When a B20 RuGe(001) slab (slab thickness = 9.7 Å) is calculated with PET-OMat-S (machine-learned potential), the E$_{surf}$ is 1.63 J m⁻².

We ran SevenNet-0 (machine-learned potential) on a tantalum disilicide(001) slab (I4/mmm) (slab thickness = 8.2 Å) and found that its E$_{surf}$ is 1.37 J m⁻².

We ran DFT (PBEsol) on the (110) surface of Cs2PdF6 (Fm-3m) (9.5 Å film) and found that its E$_{surf}$ is 0.15 J m⁻².

We ran DFT (PBEsol) on the (001) surface of iridarsenite (IrAs2) (P21/c) (5.7 Å film) and found that its E$_{surf}$ is 1.27 J m⁻².

When a chalcostibite copper antimony disulfide(100) slab (Pnma) (slab thickness = 6.0 Å) is calculated with PET-OMat-S (machine-learned potential), the E$_{surf}$ is 0.36 J m⁻².

We ran RPBE+D3 on the (100) surface of Li3PSe4 (I-42m) (14.9 Å film) (remark: doubtful: it includes the strain energy of another functional's geometry) and found that its E$_{surf}$ is 0.49 J m⁻².

When a RuCoAl$_{4}$(11$\bar{2}$0) slab (R$\bar{3}$m) (slab thickness = 8.1 Å) is calculated with DFT (PBEsol) (remark: doubtful: it includes the strain energy of another functional's geometry), the E$_{surf}$ is 1.66 J m⁻².

When an osmium diantimonide(100) slab (Pnnm) (slab thickness = 6.0 Å) is calculated with SevenNet-0 (machine-learned potential), the E$_{surf}$ is 1.54 J m⁻².

We ran PET-OMat-S (machine-learned potential) on a BaNCSCl(010) slab (P2$_{1}$/m) (slab thickness = 4.6 Å) and found that its E$_{surf}$ is 0.15 J m⁻².

When a lanthanum tantalate(010) slab (P2/c) (slab thickness = 17.0 Å) is calculated with PET-OMat-S (machine-learned potential), the E$_{surf}$ is 0.53 J m⁻².

When a Cu3Au-type VIr$_{3}$(111) slab (slab thickness = 4.4 Å) is calculated with rev-vdW-DF2 (remark: doubtful: it includes the strain energy of another functional's geometry), the E$_{surf}$ is 2.80 J m⁻².

When a CuPt-type InAlP$_{2}$(11$\bar{2}$0) slab (slab thickness = 6.0 Å) is calculated with DFT (PBEsol), the E$_{surf}$ is 0.85 J m⁻².

We ran DFT (PBEsol) on a TiNbRuAl$_{2}$(110) slab (I4mm) (slab thickness = 4.3 Å) and found that its E$_{surf}$ is 1.87 J m⁻².

We ran MACE-MPA-0 (machine-learned potential) on an IrCu(110) slab (P4/mmm) (slab thickness = 3.8 Å) and found that its E$_{surf}$ is 1.93 J m⁻².

When the (10-10) surface of MgCd2O3 (P-3m1) (8.4 Å film) is calculated with DFT-LDA (remark: doubtful: it includes the strain energy of another functional's geometry), the E$_{surf}$ is 1.98 J m⁻².

We ran r2SCAN+D3(BJ) on a CdHg$_{4}$Se$_{5}$(100) slab (I$\bar{4}$m2) (slab thickness = 6.6 Å) (remark: doubtful: it includes the strain energy of another functional's geometry) and found that its E$_{surf}$ is 0.35 J m⁻².